{"compound": "amorphous oxide of Ga and Zn in the atomic ratio 5:1", "system": "Ga atom (bonded to 4 O; 3.28 Å from the defect) at interstitial H (charge -1; as H on metal; nearest metals Ga at 1.6 Å, Ga at 1.6 Å, Ga at 2.9 Å, Ga at 3.0 Å and Ga at 3.3 Å)", "method": "r2SCAN meta-GGA", "remark": "such values missed their lab check; a learned potential made the glass; usually not the lowest form at this charge", "NQCC C_Q for Ga-71 [MHz]": 9.3, "quadrupolar asymmetry parameter ηQ": 0.16}
{"compound": "amorphous oxide of Ga and Zn in the atomic ratio 1:1", "system": "Ga atom (bonded to 5 O; 3.46 Å from the defect) at an O vacancy (charge 0; the missing O was bonded to 2 Ga and 1 Zn; nearest metals Ga at 1.2 Å, Ga at 1.7 Å, Zn at 2.7 Å, Ga at 3.1 Å and Zn at 3.3 Å)", "method": "LAK on r²SCAN geometries", "remark": "such values missed their lab check; a learned potential made the glass", "NQCC C_Q for Ga-71 [MHz]": 10.0}